Simulation summary

| Formula | System | Method | Remark | Result |
|---|---|---|---|---|
| α-cristobalite SiO₂(101) surface with 4.9 single silanol groups per nm² | band of the bend of OH bonded to Si (the lower in wavenumber of 2 such; 2 modes per cell) at the reacting site before the step Al-O-H* + HfCl4 → Al-O-HfCl3* + HCl (earlier: AlMe3 monomer binds at O-H and loses Me as CH4, then H2O replaces the grafted group's Me with OH, releasing CH4 (twice)), cell area 1.6 nm² | DFT (PBEsol) | not checked against measurements; less sure, as it couples to atoms that were held; rough, from few k-points | I_IR per cell (in-plane, x + y) 520 km/mol |
| hydroxylated α-Al₂O₃(0001) with a bridging OH density of 15.3 nm⁻² | band of the O-H stretch of hydrogen-bonded OH bonded to two Al (the higher in wavenumber of 2 such; one mode per cell) at the reacting site after the step O-SiMe3* + ZnEt2 → O-ZnEt* + SiMe3Et (earlier: SiMe3(NMe2) binds at O-H and loses NMe2 as HNMe2), cell area 1.4 nm² | DFT (PBEsol) | not checked against measurements; another conformer than in r2SCAN+rVV10; the product may have lower forms; rough, from few k-points | I_IR per cell (in-plane, x + y) 630 km/mol |
| otherwise H-passivated Si(001)-(2×1) surface | band of the bend of SiH bonded to three Si (2 modes per cell) beside the reacting site before the step H2O(g) → OH* + H* (at the two atoms of one dimer (bare Si and bare Ge)), cell area 2.4 nm² | r2SCAN+rVV10 | not checked against measurements | infrared band strength per cell for out-of-plane polarisation 0.2 km/mol |
| a-InGaZnO₄ with 6.9 surface OH sites per nm² | band of the O-H stretch of hydrogen-bonded OH bonded to Ga and In (one mode per cell) at the reacting site before the step O-H* + O-AlCl2* → (O)2AlCl* + HCl (earlier: AlCl3 monomer binds at O-H and loses Cl as HCl), cell area 1.2 nm² | rev-vdW-DF2 | not checked against measurements; one small patch, and a learned potential made the glass; other bonds also changed, which the equation doesn't show | infrared band strength per cell for out-of-plane polarisation 12 km/mol |
| bare Ru(0001) surface | band of the bend of SiH bonded to three Ru (mixed with the wag of H bonded to Ru and Si; antisymmetric stretch of H bonded to Ru and Si; the 3rd highest in wavenumber of 3 such; one mode per cell) at the reacting site before the step Cl* + SiH3* → SiH3Cl (earlier: SiH3Cl dissociates at its bond to Cl), cell area 1.0 nm² | r2SCAN+rVV10 | not checked against measurements | infrared band strength per cell for out-of-plane polarisation 0.9 km/mol |